According to GGA-PBEsol, the lutetium indium carbide LuIn₃C₃ [P6₃/mmc, no. 194] has an arithmetic mean of the Voigt and Reuss shear moduli of 80.43 GPa, a Hill Young's modulus EH of 198.4 GPa, a C11 of 266.0 GPa, a C12 of 96.51 GPa and a C13 of 57.66 GPa.